At the N12 level, BaHCl2 [P2/m] shows an electron effective mass m* of 0.71 m₀.